formula, space group, theory, strongest infrared line [cm-1], strongest infrared line's intensity [km/mol], total infrared intensity [km/mol], highest polar longitudinal frequency [cm-1]
3R-tungsten disulfide, -, r2SCAN+rVV10 and r2SCAN, 356, 6.39, 8.72, 438
rhombohedral zinc orthotellurate, R3, r2SCAN, 419, 1743, 6193, 714